Calculated properties

| crystal | space group | system | theory | remark | result |
|---|---|---|---|---|---|
| monoclinic HfO2 | P21/c | F on O's site next to Sc on Hf's site, charge +1, spin 1/2, on the O site with 3 Hf at a mean 2.08 Å, about C1 symmetry, nucleus: O with 3 Hf at 2.04 to 2.15 Å, 2.71 Å from the atom with the most spin | DD-PBE0 on HSE06 geometries | - | isotropic ¹⁷O hyperfine coupling a -8.04 MHz; axial ¹⁷O hyperfine coupling b (A∥ = a + 2b) -9.88 MHz; quadrupole coupling eQVzz/h of ¹⁷O 0.88 MHz; net spin on the atom (in its Voronoi cell) 0.057 electrons |
| cation-codoped polar orthorhombic HfO2 containing Si (6.25% of cation sites) and Sn (6.25% of cation sites) | - | fully relaxed, one Hf28Si2Sn2O64 SQS, uniform shift-across (SA) switching path through Pbcm, O passing through the cation planes | HSE06 on r²SCAN+rVV10 geometries | not checked against measurements; the polar phase is strongly distorted | switching barrier 210.8 meV per formula unit |
| Ru2Al3 | I4/mmm | P trapped at a vacancy of Al, the lowest of the inequivalent Al sites | RPBE on rescaled r²SCAN geometries | not checked against measurements | log10 of the vacancies per host atom needed to trap half of the P (100 °C) -72.6; log10 of the vacancies per host atom needed to trap half of the P (400 °C) -40.6; log10 of the vacancies per host atom needed to trap half of the P (800 °C) -25.8 |
| Ge(110) with one H on every top Ge atom after H→Br exchange of 0.7 per nm² | - | removal of one surface atom as GeBr(g), cell area 1.36 nm² | HSE06//r²SCAN+rVV10 | not checked against measurements; an upper bound | removal energy (at the easiest site found, with any ligands taken from the surface) 4.36 eV |
| TaAl3 | I4/mmm | D022 structure, in tension along [111], other stresses relaxed | DFT (PBEsol) | not checked against measurements; in r2SCAN an instability sets in before the peak | engineering tensile strain at the peak stress 25 % |
| the reaction 5 Mo(CO)6(g) + 9 SiH2Cl2(g) → Mo5Si3(s) + 6 SiHCl3(g) + 30 CO(g) + 6 H2(g) | - | - | CCSD(T) with measured sublimation enthalpies and rev-vdW-DF2's formation energy of the solid | - | reaction enthalpy at 298 K 8.73 eV |
| the gas-phase insertion NbH3Cp2 + SiF2 → NbH2(SiHF2)Cp2 | - | - | ωB97X-D3(BJ) | - | Hirshfeld charge on the Nb in the product 0.39 e; Hirshfeld charge on the Si in the product 0.26 e |
| hydroxylated α-cristobalite SiO2(101) (single silanols, 4.9 OH/nm²) | - | band of the bend of OH bonded to Si (mixed with the Si-O stretch of OH bonded to Si; motion of the slab's own bonds; one mode per cell) at the reacting site before the step O-MoCl3(OH)* + H2O → O-MoCl2(OH)2* + HCl (earlier: MoCl5 binds at O-H and loses Cl as HCl, then H2O replaces the grafted group's Cl with OH, releasing HCl), simulation cell of 1.6 nm² | r²SCAN+rVV10 | - | share of the named motion in the band 40 % |
| TaAs | No. 109 | freestanding 1.17 nm (001) film, 8 atomic layers thick, inequivalent surfaces, Ta-terminated top covered by an ordered oxygen overlayer at 8.4 atoms nm⁻², T = 300 K, current ∥ the more conductive in-plane ⟨100⟩ axis | PBEsol on rescaled r²SCAN geometries | not checked against measurements | ballistic conductance per width (Fermi level shifted by -0.2 eV) 6.87 G₀/nm; ballistic conductance per width (Fermi level shifted by -0.1 eV) 5.90 G₀/nm; ballistic conductance per width (Fermi level shifted by +0.1 eV) 4.03 G₀/nm; ballistic conductance per width (Fermi level shifted by +0.2 eV) 3.93 G₀/nm |
| C in place of O close to the boundary between an amorphous Al2O3 film and the underlying bixbyite-structure In2O3(001) | - | a-Al2O3 side of interface 1, d = 0.4 Å | DFT (r2SCAN) | one site in one model; one charge is only metastable; the same calculation in HSE06 missed its lab check | transition level above valence band of bixbyite In2O3 (-1/-2) 1.71 eV |
| detachment of the cod ligand from IrO(cod)* on Ir(100), with cod staying adsorbed | - | cod: 1,5-cyclooctadiene | r²SCAN+rVV10//rev-vdW-DF2 | this method puts whole depositions too far uphill | reaction energy (each species adsorbed separately) -0.86 eV |
| ordered Hf0.5Zr0.5O2 | No. 7 | tungsten–magnesium complex (W_Hf–Mg_Hf), polar orthorhombic, layer-by-layer Hf/Zr ordering on (001), defect charge -1, total spin 1/2, defect point group ≈ C1 | r²SCAN on HSE06 geometries | - | net spin on all the Hf atoms 0.01 electrons; net spin on all the Mg atoms 0.00 electrons; net spin on all the O atoms 0.21 electrons; net spin on all the W atoms 0.73 electrons; net spin on all the Zr atoms 0.04 electrons |
| clean Rh(111) | - | N atom (in NH; bonded to H, and to 3 Rh of the surface) of the adsorbed product of the step NH2* → NH* + H* (earlier: NH2 is adsorbed alone), coverage 1.01 × 10¹⁴ cm⁻² | r²SCAN+rVV10 | the product may have lower forms | bond length N-H 1.02 Å; bond length N-Rh (to the surface) 1.97 Å; height above the adsorbate-free surface's top heavy atom 1.3 Å |
| baddeleyite (ZrO2) | - | native zirconium interstitial (Zr_i), total spin moment of 0 μB in the 0 charge state and 1 μB in the -1 charge state, with a metastable structure in the 0 charge state | r²SCAN + one-dimensional multiphonon theory with HSE06 coupling | one vibration describes it poorly; from an extrapolated curve; such values missed their lab check badly, and real capture can be far faster | direct multiphonon capture cross-section at 300 K (electron capture at charge 0) 5.9e-18 cm² |
| ordered Mg0.5Zn0.5O | No. 26 | tin on the magnesium site (Sn_Mg), chemically ordered alloy, growth conditions giving the lowest formation energy, Δμ(Sn) = 0 eV, Δμ(Mg) = -3.09 eV with respect to elemental Sn and Mg | r²SCAN with HSE06 band edges | the host itself is unstable; the chemical potentials are unsure; an unsure finite-size correction; not checked against measurements | formation energy with Fermi level at valence band top (charge +2) -4.37 eV; formation energy with Fermi level in mid gap -0.50 eV |
| a-InGaZnO (In:Ga:Zn = 3:1:1) | - | O atom (bonded to 2 In and 2 Zn; 2.51 Å from the defect) at an O vacancy with one H 2.9 Å away (charge -1; as H on metal; the missing O was bonded to 2 In, 1 Ga and 1 Zn; the metals nearest to the vacant site are In at 1.4 Å, Ga at 1.7 Å, In at 2.5 Å, Zn at 2.5 Å and In at 3.6 Å) | HSE06 on r²SCAN geometries | such values missed their lab check; a learned potential made the glass; metals trap two of the electrons, and in HSE06 such forms are almost never as stable as charge +1 | quadrupole coupling C_Q of ¹⁷O 2.16 MHz |
| gas-phase dissociative ionization e⁻ + Sn(tBu)(NMe2)3 → Sn(tBu)(NMe2)2 + NMe2⁺ (rearranged) + 2 e⁻ | - | - | B2GP-PLYP-D3(BJ)//ωB97X-D3(BJ) | not checked against measurements | thermochemical threshold energy at 0 K 8.22 eV |
| S-doped AlAs (F-43m, 6.8×10²⁰ cm⁻³, 3.12% of As sites substituted) | - | periodic dopants in the neutral charge state, lattice vectors of the r2SCAN-relaxed undoped host, spin-orbit effects omitted | TASK on r²SCAN geometries | not checked against measurements | number of free electrons per dopant 1 |
| amorphous In-Ga-Zn oxide (In:Ga:Zn = 2:1:2) | - | O atom (bonded to 1 In, 1 Ga and 2 Zn; 3.94 Å from the defect) at two interstitial H from a split H2 (charge 0; as one H on metal and a hydroxyl; the metals nearest to either H are Zn at 1.6 Å, In at 2.7 Å, In at 2.8 Å, Zn at 2.8 Å and In at 3.1 Å) | DFT (r2SCAN) | such values missed their lab check; a learned potential made the glass; the sign means little, as η is near 1 | quadrupole coupling C_Q of ¹⁷O 2.86 MHz; field-gradient asymmetry η 0.92 |
| the aqueous reaction SiF3(SiH2CH3) + H2O → SiH3(CH3) + SiF3(OH) | - | undissociated molecules at 1 mol/L in pure water, no explicit solvent | DLPNO-CCSD(T)/CBS//B3LYP-D4 plus ωB97M-V/SMD solvation | checked against only a few measurements | Gibbs energy of reaction at 25 °C -118.6 kJ/mol |
| insertion SiBr4(g) + GeH2(g) → GeH2BrSiBr3(g) | - | - | ωB97M-V//ωB97X-D3(BJ) | - | Eckart tunneling factor at the highest transition state (100 °C) 1; Eckart tunneling factor at the highest transition state (200 °C) 1; Eckart tunneling factor at the highest transition state (300 °C) 1; Eckart tunneling factor at the highest transition state (400 °C) 1 |
| a-InGaO (In:Ga = 1:1) | - | O atom (bonded to 2 In and 1 Ga; 3.65 Å from the defect) at interstitial H (charge +1; as a hydroxyl; nearest metals Ga at 2.4 Å, Ga at 2.5 Å, Ga at 2.5 Å, Ga at 2.6 Å and In at 3.2 Å) | LAK on r²SCAN geometries | such values missed their lab check; a learned potential made the glass | quadrupole coupling C_Q of ¹⁷O 5.03 MHz |
| antiferrodistortive SrTiO3 | - | titanium monovacancy (V_Ti), total spin moment of 1 μB in the -1 charge state and 0 μB in the -2 charge state, with a metastable structure in the -1 charge state | r²SCAN + one-dimensional multiphonon theory with HSE06 coupling | one charge is never the lowest (negative U); one charge would lose its carrier to a band; depends on the cell's size; may include a distortion of the host itself; from an extrapolated curve; other routes probably dominate; such values missed their lab check badly, and real capture can be far faster | direct multiphonon capture cross-section at 300 K (hole capture at charge -2) 3.6e-19 cm² |
| Sn | No. 141 | β-Sn-type lattice sheared on (110) toward [001], with every other stress component relaxed | DFT (r2SCAN) | - | distance between the Sn-Sn neighbours that the load stretches most (at 0% shear strain) 3.050 Å; distance between the Sn-Sn neighbours that the load stretches most (at 1.4% shear strain) 3.054 Å; distance between the Sn-Sn neighbours that the load stretches most (at 3.5% shear strain) 3.059 Å; distance between the Sn-Sn neighbours that the load stretches most (at 7% shear strain) 3.071 Å |